Crystal & Case & Method & Remark & ΔE$_{el}$ for the reaction [eV] & Reaction Gibbs energy at 200 °C with all gaseous species at partial pressures of 1 bar [eV] & Reaction Gibbs energy at 300 °C with all gaseous species at partial pressures of 1 bar [eV] & Reaction Gibbs energy at 400 °C with all gaseous species at partial pressures of 1 bar [eV] \\
\hline
reaction Ru(C6H6)(tmm)(g) + 10/3 HCHO(g) → Ru(s) + 5 C2H2(g) + 10/3 CO(g) + 13/3 H2(g) & tmm: trimethylenemethane & optB88-vdW//rev-vdW-DF2 & this method missed its lab check, putting depositions too far uphill & 11.17 & 4.05 & 2.82 & 1.57 \\